Relaxed structures from a DFT study of the reaction N-H* + N-Ta(NH2)4* → (N)2Ta(NH2)3* + NH3 (condensation; following N-H* + TaCl5 → N-TaCl4* + HCl and then N-TaCl4* + NH3 → N-TaCl3(NH2)* + HCl and then N-TaCl3(NH2)* + NH3 → N-TaCl2(NH2)2* + HCl and then N-TaCl2(NH2)2* + NH3 → N-TaCl(NH2)3* + HCl and then N-TaCl(NH2)3* + NH3 → N-Ta(NH2)4* + HCl; the grafted Ta is bonded to one NH of the surface) on β-Si3N4(0001) with 6.0 NH2 and 6.0 NH per nm²

They can include metastable forms, forms that only their symmetry keeps from distorting, and reference structures, such as a clean host or a free molecule. Many lattices were held, and may come from another functional. Learned potentials proposed many of the starting structures, and made any amorphous part.

A slab (3 Cl, 46 H, 70 N, 45 Si and 1 Ta atoms), relaxed in r2SCAN+rVV10 with the first 60 atoms held:
165
Lattice="13.1581 0 0 -6.5791 11.3953 0 0 0 25" pbc="T T F"
H 10.907 0.976 6
H 6.859 1.361 6
H 1.971 1.461 6
H 4.328 4.775 6
H 0.28 5.159 6
H 8.55 5.26 6
H -2.251 8.573 6
H 6.859 8.958 6
H 1.971 9.058 6
H 4.546 1.866 6.36
H -0.657 2.727 6.36
H 9.269 3.005 6.359
H -2.033 5.664 6.36
H 5.922 6.525 6.36
H 2.689 6.803 6.359
H 4.546 9.463 6.36
H -0.657 10.323 6.36
H -3.89 10.602 6.359
N 8.772 0 7.197
Si 10.487 0.212 7.197
Si 7.731 1.379 7.197
Si 1.52 2.207 7.197
N -0.203 2.392 7.197
N 4.609 2.426 7.197
N 8.752 2.779 7.197
N 2.193 3.798 7.197
Si 3.908 4.011 7.197
Si 1.152 5.177 7.197
Si 8.099 6.006 7.197
N -1.97 6.225 7.197
N 6.376 6.191 7.197
N 2.173 6.577 7.197
N -4.386 7.597 7.197
Si -2.672 7.809 7.197
Si 7.731 8.975 7.197
Si 1.52 9.804 7.197
N -0.203 9.989 7.197
N 4.609 10.023 7.197
N -4.406 10.375 7.197
N 4.386 0 8.649
N 10.985 1.02 8.649
N 1.97 1.372 8.649
N 6.783 1.406 8.649
Si 5.059 1.591 8.649
Si -1.152 2.42 8.649
Si 9.251 3.586 8.649
N -2.193 3.799 8.649
N 4.406 4.818 8.649
N 0.203 5.205 8.649
N 8.549 5.171 8.649
Si -1.52 5.389 8.649
Si 5.427 6.218 8.649
Si 2.672 7.384 8.649
N 4.386 7.597 8.649
N -2.173 8.617 8.649
N 1.97 8.969 8.649
N 6.782 9.003 8.649
Si 5.059 9.188 8.649
Si -1.152 10.017 8.649
Si -3.908 11.183 8.649
Si 10.493 0.201 10.104
Si 7.739 1.389 10.104
Si 1.504 2.206 10.101
N -0.219 2.398 10.095
N 4.619 2.417 10.096
N 8.763 2.789 10.093
N 2.189 3.799 10.128
Si 3.911 3.997 10.097
Si 1.154 5.182 10.101
Si 8.091 6.007 10.101
N -1.96 6.214 10.092
N 6.363 6.185 10.09
N 2.191 6.58 10.101
N -4.386 7.598 10.123
Si -2.667 7.801 10.101
Si 7.741 8.99 10.102
Si 1.5 9.807 10.103
N -0.22 9.988 10.094
N 4.615 10.007 10.097
N -4.401 10.395 10.095
N 2.194 11.39 10.126
N 4.387 4.819 11.549
Si 2.705 7.433 11.508
N -2.172 8.605 11.548
N 4.382 0.005 11.643
N 10.993 1.001 11.555
N 1.955 1.385 11.556
N 6.798 1.417 11.554
Si 5.085 1.585 11.558
Si -1.167 2.409 11.558
Si 9.242 3.597 11.56
N -2.194 3.801 11.647
N 0.214 5.244 11.563
N 8.535 5.174 11.551
Si -1.521 5.393 11.559
Si 5.432 6.201 11.551
N 4.403 7.598 11.642
N 1.937 8.958 11.563
N 6.8 9.019 11.554
Si 5.089 9.196 11.561
Si -1.169 10.009 11.556
Si -3.915 11.203 11.561
N -0.147 2.444 12.928
N 4.587 2.461 12.94
N 8.741 2.725 12.938
N 6.429 6.214 12.931
N -2.016 6.264 12.939
N -0.165 10.021 12.93
N 4.56 10.051 12.935
N -4.416 10.337 12.943
Si 10.473 0.23 13.025
Si 7.718 1.356 13.032
Si 1.544 2.216 13.02
Si 3.917 4.016 13.014
Si 1.102 5.117 13.03
Si 8.126 6.008 13.018
N 2.213 6.555 13.005
Si -2.686 7.84 13.019
Si 7.724 8.966 13.027
Si 1.522 9.812 13.038
N 2.194 11.39 13.145
N 2.203 3.819 13.154
N -4.388 7.601 13.158
H 3.08 6.268 13.518
H 9.486 2.69 13.637
H -2.438 5.636 13.627
H 6.102 6.916 13.6
H 1.859 7.321 13.648
H -3.656 10.283 13.626
H -0.523 10.665 13.636
H 4.217 1.833 13.653
H -0.531 3.034 13.664
H 4.286 9.438 13.699
N 10.906 1.141 14.422
N 6.753 1.25 14.445
N 2.11 1.413 14.431
N 4.299 4.995 14.366
N 8.695 5.186 14.419
N -2.279 8.764 14.409
N 1.928 8.875 14.411
N 6.729 8.859 14.424
N 0.165 5.174 14.451
H 5.254 5.275 14.535
H -0.531 5.905 14.531
H 1.815 0.458 14.581
H 11.896 1.287 14.572
H 8.383 4.239 14.584
H -1.3 8.912 14.615
H 6.138 2.002 14.714
H 6.076 9.589 14.667
H 7.179 0.78 15.239
H 3.777 4.881 15.224
H 10.49 0.757 15.264
H 2.068 1.954 15.285
H 0.69 5.092 15.315
H 8.697 5.729 15.273
H -2.748 8.461 15.254
H 7.177 8.498 15.256
Ta 2.015 8.863 16.228
Cl 4.196 9.752 16.593
Cl -0.152 8.126 16.848
Cl 2.828 6.71 16.852
N 1.401 10.641 16.943
H 0.482 10.775 17.343
H 2.041 11.352 17.268

A slab (3 Cl, 46 H, 70 N, 45 Si and 1 Ta atoms), relaxed in r2SCAN+rVV10 with the first 60 atoms held:
165
Lattice="13.1581 0 0 -6.5791 11.3953 0 0 0 25" pbc="T T F"
H 10.907 0.976 6
H 6.859 1.361 6
H 1.971 1.461 6
H 4.328 4.775 6
H 0.28 5.159 6
H 8.55 5.26 6
H -2.251 8.573 6
H 6.859 8.958 6
H 1.971 9.058 6
H 4.546 1.866 6.36
H -0.657 2.727 6.36
H 9.269 3.005 6.359
H -2.033 5.664 6.36
H 5.922 6.525 6.36
H 2.689 6.803 6.359
H 4.546 9.463 6.36
H -0.657 10.323 6.36
H -3.89 10.602 6.359
N 8.772 0 7.197
Si 10.487 0.212 7.197
Si 7.731 1.379 7.197
Si 1.52 2.207 7.197
N -0.203 2.392 7.197
N 4.609 2.426 7.197
N 8.752 2.779 7.197
N 2.193 3.798 7.197
Si 3.908 4.011 7.197
Si 1.152 5.177 7.197
Si 8.099 6.006 7.197
N -1.97 6.225 7.197
N 6.376 6.191 7.197
N 2.173 6.577 7.197
N -4.386 7.597 7.197
Si -2.672 7.809 7.197
Si 7.731 8.975 7.197
Si 1.52 9.804 7.197
N -0.203 9.989 7.197
N 4.609 10.023 7.197
N -4.406 10.375 7.197
N 4.386 0 8.649
N 10.985 1.02 8.649
N 1.97 1.372 8.649
N 6.783 1.406 8.649
Si 5.059 1.591 8.649
Si -1.152 2.42 8.649
Si 9.251 3.586 8.649
N -2.193 3.799 8.649
N 4.406 4.818 8.649
N 0.203 5.205 8.649
N 8.549 5.171 8.649
Si -1.52 5.389 8.649
Si 5.427 6.218 8.649
Si 2.672 7.384 8.649
N 4.386 7.597 8.649
N -2.173 8.617 8.649
N 1.97 8.969 8.649
N 6.782 9.003 8.649
Si 5.059 9.188 8.649
Si -1.152 10.017 8.649
Si -3.908 11.183 8.649
Si 10.492 0.2 10.104
Si 7.739 1.388 10.102
Si 1.504 2.205 10.101
N -0.219 2.395 10.095
N 4.617 2.417 10.095
N 8.762 2.789 10.092
N 2.189 3.798 10.128
Si 3.91 3.998 10.097
Si 1.154 5.181 10.097
Si 8.091 6.007 10.101
N -1.963 6.215 10.089
N 6.363 6.187 10.091
N 2.191 6.58 10.103
N -4.386 7.599 10.126
Si -2.666 7.803 10.104
Si 7.741 8.99 10.103
Si 1.5 9.806 10.104
N -0.221 9.987 10.096
N 4.616 10.006 10.097
N -4.398 10.393 10.096
N 2.193 11.39 10.123
N 6.795 1.422 11.548
N 4.384 4.823 11.549
Si 2.701 7.433 11.512
N 4.388 0.005 11.647
N 10.991 0.998 11.555
N 1.959 1.383 11.555
Si 5.082 1.588 11.556
Si -1.168 2.402 11.557
Si 9.241 3.597 11.558
N 10.963 3.796 11.642
N 0.208 5.239 11.551
N 8.535 5.175 11.552
Si -1.526 5.387 11.551
Si 5.431 6.204 11.553
N 4.4 7.598 11.649
N -2.168 8.603 11.556
N 1.937 8.958 11.564
N 6.802 9.021 11.557
Si 5.09 9.197 11.564
Si -1.162 10.007 11.565
Si -3.909 11.202 11.56
N -0.149 2.426 12.927
N 4.577 2.466 12.936
N 8.743 2.727 12.937
N 6.43 6.218 12.933
N -2.028 6.253 12.93
N -0.159 10.006 12.943
N 4.56 10.053 12.937
N -4.408 10.336 12.943
Si 10.47 0.231 13.029
Si 7.713 1.362 13.024
Si 1.541 2.209 13.019
Si 3.909 4.022 13.012
Si 1.083 5.099 13.02
Si 8.127 6.01 13.019
N 2.188 6.553 13.011
Si -2.679 7.834 13.028
Si 7.728 8.968 13.029
Si 1.533 9.814 13.042
N 8.767 0.003 13.132
N 2.197 3.816 13.148
N -4.383 7.603 13.167
H 3.051 6.272 13.536
H 4.201 1.836 13.645
H 9.49 2.685 13.632
H -2.47 5.623 13.605
H 6.105 6.923 13.599
H 1.812 7.301 13.642
H -3.658 10.302 13.635
H -0.515 10.653 13.649
H -0.537 3.006 13.67
H 4.244 9.432 13.679
N 10.89 1.123 14.437
N 6.718 1.27 14.417
N 2.112 1.417 14.434
N 4.279 5.012 14.365
N 0.108 5.124 14.413
N 8.696 5.185 14.419
N -2.248 8.715 14.443
N 2.021 8.932 14.423
N 6.734 8.867 14.421
H 5.234 5.29 14.537
H -0.611 5.835 14.452
H 1.801 0.47 14.604
H 11.871 1.252 14.642
H 6.1 2.039 14.63
H 8.386 4.235 14.576
H -1.273 8.862 14.675
H 6.056 9.577 14.651
H 7.184 0.919 15.247
H 3.758 4.883 15.222
H 10.387 0.821 15.266
H 2.081 1.973 15.279
H 0.622 5.089 15.286
H 8.678 5.724 15.275
H -2.765 8.445 15.269
H 7.15 8.487 15.26
Ta 2.108 8.843 16.237
Cl 2.148 6.495 16.675
Cl 4.407 8.915 16.83
Cl 1.982 11.147 16.82
N 0.249 8.76 16.987
H -0.206 7.906 17.275
H -0.291 9.571 17.253

A slab (3 Cl, 46 H, 70 N, 45 Si and 1 Ta atoms), relaxed in r2SCAN+rVV10 with the first 60 atoms held:
165
Lattice="13.1581 0 0 -6.5791 11.3953 0 0 0 25" pbc="T T F"
H 10.907 0.976 6
H 6.859 1.361 6
H 1.971 1.461 6
H 4.328 4.775 6
H 0.28 5.159 6
H 8.55 5.26 6
H -2.251 8.573 6
H 6.859 8.958 6
H 1.971 9.058 6
H 4.546 1.866 6.36
H -0.657 2.727 6.36
H 9.269 3.005 6.359
H -2.033 5.664 6.36
H 5.922 6.525 6.36
H 2.689 6.803 6.359
H 4.546 9.463 6.36
H -0.657 10.323 6.36
H -3.89 10.602 6.359
N 8.772 0 7.197
Si 10.487 0.212 7.197
Si 7.731 1.379 7.197
Si 1.52 2.207 7.197
N -0.203 2.392 7.197
N 4.609 2.426 7.197
N 8.752 2.779 7.197
N 2.193 3.798 7.197
Si 3.908 4.011 7.197
Si 1.152 5.177 7.197
Si 8.099 6.006 7.197
N -1.97 6.225 7.197
N 6.376 6.191 7.197
N 2.173 6.577 7.197
N -4.386 7.597 7.197
Si -2.672 7.809 7.197
Si 7.731 8.975 7.197
Si 1.52 9.804 7.197
N -0.203 9.989 7.197
N 4.609 10.023 7.197
N -4.406 10.375 7.197
N 4.386 0 8.649
N 10.985 1.02 8.649
N 1.97 1.372 8.649
N 6.783 1.406 8.649
Si 5.059 1.591 8.649
Si -1.152 2.42 8.649
Si 9.251 3.586 8.649
N -2.193 3.799 8.649
N 4.406 4.818 8.649
N 0.203 5.205 8.649
N 8.549 5.171 8.649
Si -1.52 5.389 8.649
Si 5.427 6.218 8.649
Si 2.672 7.384 8.649
N 4.386 7.597 8.649
N -2.173 8.617 8.649
N 1.97 8.969 8.649
N 6.782 9.003 8.649
Si 5.059 9.188 8.649
Si -1.152 10.017 8.649
Si -3.908 11.183 8.649
Si 10.494 0.2 10.105
Si 7.739 1.388 10.104
Si 1.503 2.206 10.101
N -0.22 2.396 10.096
N 4.62 2.419 10.097
N 8.762 2.788 10.092
N 2.189 3.799 10.126
Si 3.911 3.998 10.097
Si 1.154 5.181 10.099
Si 8.091 6.006 10.102
N -1.963 6.213 10.09
N 6.363 6.186 10.091
N 2.191 6.58 10.101
N -4.386 7.598 10.124
Si -2.666 7.801 10.102
Si 7.742 8.99 10.102
Si 1.5 9.807 10.104
N -0.22 9.988 10.094
N 4.615 10.006 10.098
N -4.399 10.394 10.094
N 2.194 11.39 10.126
Si 2.704 7.432 11.508
N 4.386 0.009 11.64
N 10.996 0.994 11.56
N 1.955 1.386 11.555
N 6.8 1.42 11.556
Si 5.086 1.589 11.559
Si -1.168 2.405 11.559
Si 9.24 3.595 11.559
N 10.962 3.796 11.642
N 4.387 4.821 11.551
N 0.21 5.24 11.557
N 8.529 5.171 11.553
Si -1.525 5.387 11.553
Si 5.431 6.203 11.552
N 4.402 7.598 11.641
N -2.168 8.602 11.55
N 1.936 8.958 11.564
N 6.803 9.022 11.555
Si 5.091 9.195 11.562
Si -1.168 10.01 11.558
Si -3.91 11.205 11.557
N -0.148 2.444 12.929
N 4.588 2.464 12.943
N 8.748 2.72 12.937
N 6.422 6.213 12.939
N -2.03 6.251 12.933
N -0.167 10.026 12.933
N 4.559 10.043 12.94
N -4.403 10.337 12.937
Si 10.474 0.223 13.032
Si 7.722 1.354 13.032
Si 1.542 2.216 13.019
Si 3.913 4.019 13.012
Si 1.096 5.113 13.024
Si 8.121 6.008 13.019
N 2.206 6.556 13.002
Si -2.685 7.833 13.02
Si 7.734 8.97 13.024
Si 1.519 9.807 13.042
N 2.202 3.819 13.146
N 2.194 11.386 13.147
N 8.77 7.598 13.156
H 3.066 6.277 13.529
H 4.204 1.834 13.649
H 9.495 2.687 13.634
H -2.474 5.623 13.607
H 6.096 6.918 13.605
H 1.831 7.318 13.636
H -3.647 10.288 13.623
H -0.521 10.668 13.643
H -0.535 3.018 13.676
H 4.283 9.418 13.695
N 10.91 1.12 14.431
N 6.748 1.26 14.443
N 2.113 1.415 14.429
N 4.271 5.002 14.379
N 0.16 5.19 14.445
N 8.693 5.183 14.418
H -0.587 5.876 14.428
N -2.271 8.74 14.414
N 1.902 8.869 14.417
N 6.756 8.883 14.423
H 1.82 0.46 14.582
H 11.894 1.268 14.607
H 8.383 4.235 14.582
H 5.222 5.283 14.567
H -1.3 8.926 14.626
H 6.119 2.014 14.672
H 6.084 9.596 14.658
H 3.754 4.811 15.228
H 10.439 0.806 15.274
H 7.21 0.888 15.266
H 2.064 1.958 15.281
H 0.729 5.337 15.277
H 8.694 5.724 15.273
H -2.756 8.473 15.261
H 7.169 8.487 15.255
Ta 2.063 8.766 16.223
Cl 4.364 8.25 16.478
N 1.802 6.819 16.769
Cl -0.17 9.035 16.955
Cl 2.506 10.965 17.006
H 2.583 6.307 17.157
H 0.949 6.555 17.246

A slab (2 Cl, 48 H, 71 N, 45 Si and 1 Ta atoms), relaxed in r2SCAN+rVV10 with the first 60 atoms held:
167
Lattice="13.1581 0 0 -6.5791 11.3953 0 0 0 25" pbc="T T F"
H 10.907 0.976 6
H 6.859 1.361 6
H 1.971 1.461 6
H 4.328 4.775 6
H 0.28 5.159 6
H 8.55 5.26 6
H -2.251 8.573 6
H 6.859 8.958 6
H 1.971 9.058 6
H 4.546 1.866 6.36
H -0.657 2.727 6.36
H 9.268 3.005 6.359
H -2.033 5.664 6.36
H 5.922 6.525 6.36
H 2.69 6.803 6.359
H 4.546 9.463 6.36
H -0.657 10.323 6.36
H -3.89 10.602 6.359
N 8.772 0 7.197
Si 10.487 0.212 7.197
Si 7.731 1.378 7.197
Si 1.52 2.207 7.197
N -0.203 2.392 7.197
N 4.609 2.426 7.197
N 8.752 2.779 7.197
N 2.193 3.798 7.197
Si 3.908 4.011 7.197
Si 1.152 5.177 7.197
Si 8.099 6.006 7.197
N -1.97 6.225 7.197
N 6.376 6.19 7.197
N 2.173 6.577 7.197
N -4.386 7.597 7.197
Si -2.672 7.809 7.197
Si 7.731 8.975 7.197
Si 1.52 9.804 7.197
N -0.203 9.989 7.197
N 4.609 10.023 7.197
N -4.406 10.375 7.197
N 4.386 0 8.649
N 10.985 1.02 8.649
N 1.97 1.372 8.649
N 6.782 1.406 8.649
Si 5.059 1.591 8.649
Si -1.152 2.42 8.649
Si 9.251 3.586 8.649
N -2.193 3.798 8.649
N 4.406 4.818 8.649
N 0.203 5.205 8.649
N 8.549 5.171 8.649
Si -1.52 5.39 8.649
Si 5.427 6.218 8.649
Si 2.672 7.384 8.649
N 4.386 7.597 8.649
N -2.173 8.617 8.649
N 1.97 8.969 8.649
N 6.782 9.003 8.649
Si 5.059 9.188 8.649
Si -1.152 10.017 8.649
Si -3.908 11.183 8.649
Si 10.493 0.2 10.106
Si 7.739 1.388 10.104
Si 1.502 2.205 10.102
N -0.221 2.396 10.098
N 4.619 2.418 10.096
N 8.762 2.79 10.093
N 2.188 3.798 10.129
Si 3.91 3.998 10.098
Si 1.153 5.181 10.1
Si 8.091 6.006 10.102
N -1.963 6.213 10.091
N 6.363 6.185 10.091
N 2.192 6.577 10.099
N -4.386 7.598 10.127
Si -2.665 7.802 10.104
Si 7.741 8.99 10.103
Si 1.5 9.807 10.102
N -0.221 9.989 10.094
N 4.618 10.008 10.097
N -4.4 10.394 10.095
N 2.194 11.391 10.125
Si 2.704 7.431 11.506
N 4.385 0.007 11.641
N 10.994 0.994 11.563
N 1.952 1.385 11.558
N 6.799 1.421 11.553
Si 5.086 1.587 11.557
Si -1.169 2.404 11.561
Si 9.24 3.595 11.56
N 10.962 3.797 11.645
N 4.389 4.819 11.552
N 0.211 5.241 11.561
N 8.531 5.173 11.554
Si -1.523 5.387 11.554
Si 5.431 6.202 11.552
N 4.403 7.598 11.638
N -2.168 8.601 11.555
N 1.937 8.957 11.555
N 6.804 9.024 11.557
Si 5.091 9.194 11.56
Si -1.166 10.009 11.56
Si -3.911 11.205 11.558
N -0.153 2.44 12.935
N 4.58 2.461 12.938
N 8.747 2.718 12.937
N -2.031 6.249 12.934
N 6.423 6.219 12.938
N -0.164 10.022 12.933
N 4.554 10.039 12.938
N -4.402 10.335 12.939
Si 10.468 0.22 13.032
Si 7.721 1.351 13.03
Si 1.539 2.217 13.021
Si 3.911 4.017 13.013
Si 1.102 5.125 13.027
Si 8.121 6.01 13.02
N 2.211 6.557 12.998
Si -2.681 7.833 13.026
Si 7.733 8.97 13.027
Si 1.525 9.797 13.04
N 2.188 11.382 13.146
N 2.198 3.82 13.152
N -4.386 7.6 13.169
H 3.075 6.278 13.516
H 4.201 1.831 13.646
H 9.489 2.684 13.639
H -2.475 5.62 13.608
H 6.095 6.923 13.603
H 1.857 7.347 13.641
H -3.645 10.29 13.624
H -0.518 10.665 13.641
H -0.536 3.025 13.676
H 4.231 9.408 13.668
N 6.74 1.274 14.432
N 2.109 1.412 14.43
N 4.278 4.992 14.379
N 0.161 5.205 14.448
N 8.688 5.179 14.419
H -0.584 5.894 14.418
N -2.255 8.727 14.427
N 1.922 8.833 14.382
N 6.745 8.89 14.422
N 10.895 1.096 14.451
H 1.813 0.456 14.578
H 11.881 1.254 14.616
H 8.373 4.231 14.572
H 5.223 5.296 14.558
H -1.29 8.946 14.633
H 6.051 9.591 14.629
H 6.105 2.019 14.671
H 7.11 0.797 15.243
H 3.758 4.841 15.232
H 10.457 0.686 15.275
H 2.058 1.953 15.284
H 0.713 5.347 15.292
H 8.669 5.717 15.276
H -2.754 8.487 15.272
H 7.135 8.49 15.262
Ta 2.143 8.81 16.208
Cl 4.316 7.852 16.436
Cl 0.066 9.837 16.78
N 3.006 10.493 16.944
N 1.461 7.044 16.956
H 0.483 6.931 17.195
H 3.941 10.499 17.329
H 2.463 11.248 17.342
H 2.025 6.501 17.598

A slab (2 Cl, 48 H, 71 N, 45 Si and 1 Ta atoms), relaxed in r2SCAN+rVV10 with the first 60 atoms held:
167
Lattice="13.1581 0 0 -6.5791 11.3953 0 0 0 25" pbc="T T F"
H 10.907 0.976 6
H 6.859 1.361 6
H 1.971 1.461 6
H 4.328 4.775 6
H 0.28 5.159 6
H 8.55 5.26 6
H -2.251 8.573 6
H 6.859 8.958 6
H 1.971 9.058 6
H 4.546 1.866 6.36
H -0.657 2.727 6.36
H 9.268 3.005 6.359
H -2.033 5.664 6.36
H 5.922 6.525 6.36
H 2.69 6.803 6.359
H 4.546 9.463 6.36
H -0.657 10.323 6.36
H -3.89 10.602 6.359
N 8.772 0 7.197
Si 10.487 0.212 7.197
Si 7.731 1.378 7.197
Si 1.52 2.207 7.197
N -0.203 2.392 7.197
N 4.609 2.426 7.197
N 8.752 2.779 7.197
N 2.193 3.798 7.197
Si 3.908 4.011 7.197
Si 1.152 5.177 7.197
Si 8.099 6.006 7.197
N -1.97 6.225 7.197
N 6.376 6.19 7.197
N 2.173 6.577 7.197
N -4.386 7.597 7.197
Si -2.672 7.809 7.197
Si 7.731 8.975 7.197
Si 1.52 9.804 7.197
N -0.203 9.989 7.197
N 4.609 10.023 7.197
N -4.406 10.375 7.197
N 4.386 0 8.649
N 10.985 1.02 8.649
N 1.97 1.372 8.649
N 6.782 1.406 8.649
Si 5.059 1.591 8.649
Si -1.152 2.42 8.649
Si 9.251 3.586 8.649
N -2.193 3.798 8.649
N 4.406 4.818 8.649
N 0.203 5.205 8.649
N 8.549 5.171 8.649
Si -1.52 5.39 8.649
Si 5.427 6.218 8.649
Si 2.672 7.384 8.649
N 4.386 7.597 8.649
N -2.173 8.617 8.649
N 1.97 8.969 8.649
N 6.782 9.003 8.649
Si 5.059 9.188 8.649
Si -1.152 10.017 8.649
Si -3.908 11.183 8.649
Si 10.493 0.201 10.104
Si 7.738 1.388 10.105
Si 1.503 2.206 10.102
N -0.22 2.398 10.096
N 4.62 2.417 10.098
N 8.762 2.79 10.093
N 2.189 3.799 10.13
Si 3.911 3.998 10.098
Si 1.154 5.182 10.1
Si 8.091 6.006 10.102
N -1.962 6.214 10.093
N 6.364 6.185 10.091
N 2.193 6.578 10.099
N -4.386 7.598 10.124
Si -2.666 7.801 10.102
Si 7.74 8.99 10.103
Si 1.5 9.807 10.103
N -0.221 9.99 10.093
N 4.616 10.008 10.097
N -4.402 10.395 10.096
N 2.194 11.391 10.126
Si 2.704 7.432 11.506
N -2.172 8.606 11.548
N 4.382 0.008 11.645
N 10.994 0.999 11.556
N 1.954 1.386 11.558
N 6.799 1.417 11.556
Si 5.085 1.588 11.56
Si -1.168 2.408 11.558
Si 9.24 3.595 11.561
N 10.963 3.8 11.648
N 4.389 4.82 11.552
N 0.214 5.244 11.561
N 8.535 5.173 11.553
Si -1.521 5.391 11.558
Si 5.432 6.202 11.552
N 4.404 7.598 11.641
N 1.937 8.958 11.556
N 6.801 9.019 11.556
Si 5.088 9.196 11.561
Si -1.168 10.012 11.556
Si -3.915 11.204 11.562
N -0.148 2.446 12.93
N 4.588 2.465 12.944
N 8.742 2.72 12.939
N 6.428 6.212 12.935
N -2.017 6.262 12.937
N -0.165 10.023 12.928
N 4.562 10.049 12.938
N -4.413 10.335 12.945
Si 10.472 0.227 13.026
Si 7.72 1.348 13.035
Si 1.543 2.22 13.02
Si 3.914 4.02 13.015
Si 1.104 5.128 13.028
Si 8.126 6.008 13.019
N 2.214 6.557 12.998
Si -2.683 7.839 13.019
Si 7.725 8.965 13.026
Si 1.522 9.798 13.043
N 2.194 11.381 13.149
N 2.202 3.823 13.157
N -4.387 7.6 13.164
H 3.08 6.273 13.507
H 9.49 2.682 13.635
H -2.435 5.634 13.626
H 6.105 6.919 13.601
H 1.885 7.353 13.649
H -3.651 10.28 13.626
H -0.52 10.67 13.632
H 4.212 1.836 13.654
H -0.53 3.042 13.662
H 4.258 9.432 13.689
N 10.905 1.142 14.42
N 6.754 1.245 14.447
N 2.111 1.414 14.429
N 4.291 4.999 14.377
N 8.694 5.182 14.419
N -2.267 8.758 14.412
N 1.928 8.833 14.384
N 6.729 8.858 14.425
N 0.166 5.18 14.45
H -0.524 5.918 14.522
H 1.815 0.458 14.575
H 11.895 1.29 14.568
H 8.389 4.233 14.581
H 5.249 5.259 14.559
H -1.283 8.907 14.597
H 6.066 9.587 14.648
H 6.13 1.99 14.712
H 7.158 0.76 15.243
H 3.74 4.897 15.219
H 10.492 0.757 15.264
H 2.057 1.953 15.284
H 0.712 5.145 15.304
H 8.707 5.723 15.273
H -2.714 8.435 15.262
H 7.198 8.541 15.264
Ta 1.991 8.794 16.222
Cl 4.164 9.738 16.552
H 3.745 6.843 16.81
N 2.742 6.987 16.786
Cl -0.122 7.886 16.847
N 1.295 10.513 17.044
H 1.91 11.232 17.403
H 2.311 6.453 17.53
H 0.388 10.583 17.483
